Calculated properties

Formula	Symmetry	System	Theory	Remark	Result
trigonal Cu2SnF6	P-31m	-	SevenNet-0 (machine-learned potential)	-	formation energy -1.8 eV per atom
Pd2Au2In3Sn	Amm2	+1.2% uniaxial strain along [001]	DFT (LDA)	-	lattice constant a 4.219 Å; lattice constant b 6.824 Å; lattice constant c 21.05 Å; density 11.73 g/cm³; mean distance to the nearest neighbour 2.760 Å; shortest distance from In to its first shell of neighbours 2.744 Å
InAlO3	P63/mmc	-	r2SCANh	-	calculated smallest direct gap 3.927 eV
monoclinic Hf2Ti2VN5	C2/m	+1% (001) biaxial strain	DFT (PBEsol)	-	volume 10 Å³ per atom
rhombohedral In2Ga2AlN5	R-3m	-	MACE-MPA-0 (machine-learned potential)	without LO-TO splitting	highest zone-center phonon 643 cm⁻¹
L12 PdPt3	-	-	DFT (r2SCAN)	-	density of states within about 0.2 eV of the Fermi level 1.690 states/eV per atom; mean Fermi velocity 3.110 10⁵ m/s; shear modulus (Hill average) 60.17 GPa; Young's modulus (Hill average) 167.2 GPa; elastic constant C11 307.2 GPa; elastic constant C12 224.0 GPa
orthorhombic YScIn2N4	Fmmm	-	DFT (PBE)	-	lattice constant a 6.664 Å; lattice constant b 9.543 Å; lattice constant c 13.22 Å; density 6.629 g/cm³; mean distance to the nearest neighbour 2.321 Å; shortest distance from N to its first shell of neighbours 2.282 Å
tetragonal Ba2HfZrO6	P4/mmm	-1.5% uniaxial strain parallel to [110]	DFT (PBEsol)	-	lowest optical phonon at the zone centre (negative if imaginary) 76.44 cm⁻¹; mean electronic relative permittivity 4.833; long-wavelength refractive index (mean over directions) 2.198